With DFT-r2SCAN, we obtain for Ga₂Ta (space group Cmcm, no. 63) an absorption of a small sphere in water (400 to 700 nm) of 11 μm²/μm³ and an absorption of a small sphere in water (700 to 1350 nm) of 5.8 μm²/μm³.